DFT results

r²SCAN gives orthorhombic ZrGe2 in Fddd an elastic shear modulus of 88 GPa and a modulus of elasticity in tension of 212 GPa. r²SCAN+rVV10 gives triclinic Al6HfTcSi16O48 in P1 an elastic shear modulus of 37 GPa and a modulus of elasticity in tension of 93 GPa. r²SCAN predicts that tetragonal Zn2CaSr2 in I4/mmm has an elastic shear modulus of 15 GPa and a modulus of elasticity in tension of 37 GPa. r²SCAN+rVV10 predicts that Ac3AuSiSe7 in P63 has an elastic shear modulus of 29 GPa and a modulus of elasticity in tension of 74 GPa. r²SCAN predicts that ScZrC in R3 has an elastic shear modulus of 80 GPa and a modulus of elasticity in tension of 194 GPa. r²SCAN gives Sr7Ge2S6 in Fmm2 an elastic shear modulus of 21 GPa and a modulus of elasticity in tension of 52 GPa. r²SCAN gives α-Al4SiC4 an elastic shear modulus of 136 GPa and a modulus of elasticity in tension of 325 GPa. r²SCAN gives tetragonal MgNaAs in P4/nmm an elastic shear modulus of 23 GPa and a modulus of elasticity in tension of 56 GPa. r²SCAN gives tetragonal Ir2TcW in P4/mmm an elastic shear modulus of 218 GPa and a modulus of elasticity in tension of 543 GPa. r²SCAN predicts that rhombohedral Al15AgO24 in R3 has an elastic shear modulus of 149 GPa and a modulus of elasticity in tension of 372 GPa. r²SCAN predicts that Na2GaF5 in Cmcm has an elastic shear modulus of 10 GPa and a modulus of elasticity in tension of 29 GPa. r²SCAN gives tetragonal MoGe2 an elastic shear modulus of 151 GPa and a modulus of elasticity in tension of 353 GPa.